Calculations on the first transition state in the aqueous cleavage of the Ta-N bond of TaO(OH)2-NHTaO(OH)2 (a cluster model of the oxidised surface of a nitride of Ta) by F⁻ (3 further explicit waters, etchant at 1 mol/L, a path on which the metal first binds the new group; at this point: Ta-F forms) with ωB97M-V/SMD//B3LYP-D4 yield a Wiberg index of the scissile Ta–N bond to the leaving group of 0.46, an intrinsic atomic orbital partial charge on the central tantalum atom of 1.91 e, an intrinsic atomic orbital (IAO) charge of the departing nitrogen of -0.97 e and a forming-bond Ta–F Wiberg index of 0.09.